{"formula": "Ir2LaSi2", "sg": "P4/nmm, no. 129", "case": "relaxed using the r2SCAN functional", "xc": "LAK + Boltzmann transport with a constant relaxation time", "remark": "the same calculation in r2SCAN missed its lab check on Hall coefficients for a constant mean free path; so anisotropic that a polycrystal's value can lie far from the mean", "ordinary weak-field Hall coefficient at 295 K (negative if electron-like) (field along a) [×10⁻¹⁰ m³/C]": 6.53, "ordinary weak-field Hall coefficient at 295 K (negative if electron-like) (field along c) [×10⁻¹⁰ m³/C]": -0.073, "ordinary weak-field Hall coefficient at 295 K (negative if electron-like) (averaged over directions) [×10⁻¹⁰ m³/C]": 4.33}
{"formula": "gas-phase reaction [Y(OtBu)3]2 → 2 Y(OtBu)3", "xc": "a collision-limit estimate on ωB97M(2)//PBE0-D3(BJ)", "remark": "not checked against measurements", "log10 of an upper bound on the high-pressure rate constant in s⁻¹ (200 °C)": -9.5, "log10 of an upper bound on the high-pressure rate constant in s⁻¹ (300 °C)": -3.6, "log10 of an upper bound on the high-pressure rate constant in s⁻¹ (400 °C)": 0.4}
{"formula": "surface-bound SiH2F2 on silicon-terminated tetragonal WSi2(112)", "xc": "optB88-vdW//rev-vdW-DF2", "remark": "the same calculation in rev-vdW-DF2 missed its lab check on binding energies", "harmonic free energy of adsorption at 10 Pa (200 °C) [eV]": 0.78, "harmonic free energy of adsorption at 10 Pa (300 °C) [eV]": 0.99, "harmonic free energy of adsorption at 10 Pa (400 °C) [eV]": 1.20}
{"formula": "reactant complex of the gas-phase oxidative addition MoCp2 + SiH2Cl2 → Mo(SiH2Cl)Cp2Cl", "case": "triplet multiplicity", "xc": "ωB97X-D3(BJ)", "Si-Cl distance (bond that the reaction breaks) [Å]": 2.04, "Si-Cl Mayer bond order (bond that the reaction breaks)": 1.15, "Mo-Si distance (bond that the reaction forms) [Å]": 4.39, "Mo-Si Mayer bond order (bond that the reaction forms)": 0.00, "Mo-Cl distance (bond that the reaction forms) [Å]": 4.42, "Mo-Cl Mayer bond order (bond that the reaction forms)": 0.00}
{"formula": "adsorbate-free Ir(111)", "case": "surface Ir atom (bonded to H and 9 Ir, and to Al of the adsorbate; 0.1 Å above the adsorbate-free surface's top heavy atom; one of 3 alike) beside reacted AlH3(NMe3) (split into C3H9AlN (on Ir) and 3 × H (on Ir)), coverage 0.98 × 10¹⁴ cm⁻²", "xc": "r2SCAN on r2SCAN+rVV10 geometries", "remark": "other products may be lower", "Bader charge of Ir (ground state) [e]": -0.36, "Bader charge of Ir (with the core hole, counting its charge) [e]": -0.47}
{"formula": "reaction cyclo[CH(SiH)CHCHCHCH]* → cyclo[CH(Si)CHCHCHCH]* + H* on Ni/Si-terminated NiSi(010) (axes b < a < c)", "xc": "r2SCAN+rVV10//rev-vdW-DF2", "remark": "the same calculation in rev-vdW-DF2 missed its lab check", "activation barrier from the adsorbed reactant [eV]": 0.67}
{"formula": "a-In–Ga–Zn–O with cation ratio In:Ga:Zn = 1:1:2", "case": "O atom (neighbours Zn at 1.94 Å (which has 4 O), In at 2.13 Å (5 O), In at 2.27 Å (4 O), In at 2.38 Å (5 O); 3.78 Å from the defect) at an O vacancy (charge 0; the missing O was bonded to 2 In and 1 Ga; nearest metals In at 2.0 Å, In at 2.4 Å, Ga at 2.6 Å, Zn at 3.1 Å and In at 3.8 Å)", "xc": "HSE06 on r2SCAN geometries", "remark": "such values missed their lab check; a learned potential made the glass", "quadrupole coupling C_Q of ¹⁷O [MHz]": 2.27, "field-gradient asymmetry η": 0.54}
{"formula": "clean tungsten (110) surface", "case": "reaction Si(OH)(OtBu)3 → C12H27O4Si* + H* (by C-H scission; Si(OH)(OtBu)3 = tris(tert-butoxy)(hydroxy)silane), supercell area of 1.13 nm²", "xc": "RPBE//r2SCAN+rVV10", "remark": "r2SCAN+rVV10 missed its lab check on barriers; crowded by its periodic images", "transition-state energy (relative to the separated reactants) [eV]": 2.03}
{"formula": "adsorbate-free Mo(110)", "case": "surface Mo atom (bonded to H and 10 Mo, and to Cl of the adsorbate; level with the adsorbate-free surface's top heavy atom) beside reacted HfCp2Cl2 (split into C10H9ClHf (on Mo), H (on Mo) and Cl (on Mo)), coverage 0.89 × 10¹⁴ cm⁻²", "xc": "r2SCAN on r2SCAN+rVV10 geometries", "remark": "other products may be lower", "Bader charge of Mo (ground state) [e]": 0.23, "Bader charge of Mo (with the core hole, counting its charge) [e]": -0.21}
{"formula": "dissociative electron attachment to gas-phase NiO(OH) yielding O⁻ and Ni(OH)", "xc": "B2GP-PLYP-D3(BJ)//ωB97X-D3(BJ)", "remark": "not checked against measurements; spin-contaminated; an electronic state is unsure", "thermochemical threshold energy at 0 K [eV]": 2.53}
{"formula": "the reaction CHCCCH2CHC* → CHCCCHCHC* + H* on Rh(211)", "xc": "optB88-vdW//rev-vdW-DF2", "remark": "the same calculation in rev-vdW-DF2 missed its lab check", "activation barrier from the adsorbed reactant [eV]": 1.08}
{"formula": "the aqueous equilibrium [SnCl(OH)3(H2O)2] ⇌ [SnCl(OH)4(H2O)]⁻ + H⁺", "xc": "r2SCAN-D4/SMD//B3LYP-D4 with 12 explicit outer waters", "remark": "the same calculation in ωB97M-V/SMD missed its lab check; the method's mean absolute error on like measurements is 2.6 log units", "pKa at 25 °C": 5.2}
{"formula": "6-atom Cu cluster on bare Si0.5Ge0.5(100), with buckled dimers (p(2×2))", "case": "most stable configuration found, no reaction with the surface", "xc": "PBEsol", "remark": "the same calculation in r2SCAN+rVV10 missed its lab check; an atom lies within the surface; rests on an intact structure that is metastable against reacting with the surface", "energy to detach one atom as an isolated adatom [eV]": 0.78}
{"formula": "*Si(CH3)2(OC(CH3)(CHC(CH3)(O))) → *acac + *Si(CH3)2 step on nickel (111)", "case": "acac: acetylacetonate", "xc": "r2SCAN+rVV10//rev-vdW-DF2", "remark": "the same calculation in rev-vdW-DF2 missed its lab check", "activation barrier from the adsorbed reactant [eV]": 0.55}
{"formula": "the reaction CoCp(CO)2* → CoCp(CO)* + CO* on Co/Si-terminated CoSi(100)", "xc": "harmonic transition-state theory on RPBE//rev-vdW-DF2", "log10 of the forward rate constant in s⁻¹ (200 °C)": 7.5, "log10 of the forward rate constant in s⁻¹ (300 °C)": 8.4, "log10 of the forward rate constant in s⁻¹ (400 °C)": 9.0, "log10 of the backward rate constant in s⁻¹ (300 °C, per site at unit coverages)": -2.3, "log10 of the reaction probability per collision from the gas (300 °C)": -3.4}
{"formula": "dissociation of cyclo[CCHCHCHCH]* into cyclo[CCCHCHCH]* and H* on the Si-terminated PtSi(011) surface (axes b < a < c)", "xc": "r2SCAN+rVV10//rev-vdW-DF2", "remark": "the same calculation in rev-vdW-DF2 missed its lab check", "activation barrier from the adsorbed reactant [eV]": 1.39}
{"formula": "Al(C2H5)2Br adsorbate on γ-phase TiAl(110) with Al termination", "xc": "detailed balance with unit sticking on optB88-vdW//rev-vdW-DF2", "remark": "the same calculation in rev-vdW-DF2 missed its lab check on binding energies; some starts fell apart, so it may be short-lived", "log10 of the desorption rate constant in s⁻¹ (200 °C)": 2.6, "log10 of the desorption rate constant in s⁻¹ (300 °C)": 5.3, "log10 of the desorption rate constant in s⁻¹ (400 °C)": 7.1}
{"formula": "non-crystalline In2O3", "case": "O atom (neighbours In at 2.14 Å (which has 5 O), In at 2.16 Å (5 O), In at 2.18 Å (6 O), In at 2.24 Å (5 O)), quenched sample no. 1, free of defects, convolved with a 1 eV broadening function, energies calibrated on the observed peak of ZnO", "xc": "r2SCAN with a full core hole", "remark": "not checked against measurements; a learned potential made the glass", "peak cross-section of the O K-edge absorption (1st of 4 peaks) [Mb]": 1.08, "peak cross-section of the O K-edge absorption (2nd of 4 peaks) [Mb]": 0.90, "peak cross-section of the O K-edge absorption (3rd of 4 peaks) [Mb]": 0.35, "peak cross-section of the O K-edge absorption (4th of 4 peaks) [Mb]": 0.33}
{"formula": "substitutional Hf_Zr defect at the (010) 180° domain wall of Pca2_1 ZrO2", "case": "unflipped tetragonal distortion, zero polar-layer shift across the wall, q = 0, defect at x = 0, y = 0, z = 0 of the nonpolar parent cell, areal density 1/(54 Å²) on the wall", "xc": "LDA on r2SCAN+rVV10 geometries", "remark": "not checked against measurements", "binding energy to the wall (positive if they attract) [eV]": 0.004, "size of its energy difference between the two domains [eV]": 0.001}
{"formula": "isolated slab with 6 metal-atom layers built from bulk antipolar Pbca ZrO2 in the (010) orientation", "case": "pristine surface, indexed using lattice parameters 10.1, 5.3 and 5.1 Å", "xc": "one-shot HSE06 on r2SCAN+rVV10 orbitals and geometries", "remark": "not checked against measurements; the k-mesh can miss a band edge", "ionisation energy (mean of both faces) [eV]": 8.92, "electron affinity (mean of both faces) [eV]": 4.07, "calculated band gap (counting any surface states) [eV]": 4.85}
{"formula": "non-crystalline Si3N4 with 4.3 surface NH2 and 4.3 surface NH per square nanometer", "case": "Mo(CO)6 adsorbed on a full inhibitor layer of butyltrihydroxysilane (bound by Si(nBu)(OH)3 + NH2* → SiC4H11O3* + NH3; 3.4 per nm²), supercell area of 1.16 nm²", "xc": "HSE06-D3(BJ)//r2SCAN+rVV10", "remark": "not checked against measurements; one patch of a glass that a learned potential made; the slab has a lower form", "molecular adsorption energy (negative if bound) [eV]": -0.53}
{"formula": "the gas-phase dissociative electron attachment e⁻ + MoO2EtCl → MoO2Cl + C2H5⁻", "xc": "PBE0-D3(BJ)//ωB97X-D3(BJ)", "remark": "not checked against measurements", "thermochemical threshold energy at 0 K [eV]": 3.20}
{"formula": "AlN2Ti", "sg": "I41/amd, no. 141", "case": "Si diffusing by the vacancy mechanism, ordered alloy, substitutional on the N site, paired with a N vacancy", "xc": "RPBE on r2SCAN geometries", "remark": "the same calculation in r2SCAN missed its lab check; diffusion in real samples may be far faster", "activation energy of diffusion with equilibrium vacancies (against N2) [eV]": 5.47}
{"formula": "reaction Si3H8* + Cl* → SiH3SiH2SiH2* + HCl* on Si-terminated C54-TiSi2(111) precovered with 10.3 Cl per nm²", "case": "A = 1.36 nm²", "xc": "harmonic transition-state theory on optB88-vdW//rev-vdW-DF2", "remark": "the same calculation in rev-vdW-DF2 missed its lab check on clean surfaces' barriers; the surface itself rearranges; the layer rearranges into a lower form than its reference; an adsorbed state may be short-lived; the layer has a lower arrangement that the search missed; the barrier may be too high, as the path starts above the reactants' lowest state; may include a further rebuilding of the surface", "log10 of the backward rate constant in s⁻¹ (300 °C, per site at unit coverages)": -5.6}